First-principles data

crystal, system, theory, remark, solution energy (taking up bixbyite In2O3 and giving off monoclinic HfO2) [eV per In], dopant-induced shift in the vacuum-level step ΔE_vac (dopant side minus far side) [eV]
free-standing (-111) slab of monoclinic (P21/c) HfO2 with 6 cation layers, "bare, doped with 2 In for Hf and 1 O vacancy per 44 Å² cell, dopants in the outermost cation layer", r2SCAN+rVV10, not checked against measurements, 0.056, -0.63